Q: What does DFT-PBEsol give for Co₂HfSi₂ [I4/mmm]?
A: The density of states within about 0.2 eV of the Fermi level is 0.507 states/eV per atom.

Q: What does RPBE give for PdNiGeSi (010) [Pmc2₁] (17.7 Å film)?
A: The work function is 4.0 eV.

Q: What does DFT-PBE give for TiCoNiSi₆ [P3m1]?
A: The density of states within about 0.4 eV of the Fermi level is 0.297 states/eV per atom.

Q: What does HSE06@PBE give for orthorhombic calcium hydride (010) (8.8 Å film)?
A: The ionization potential is 5.1 eV.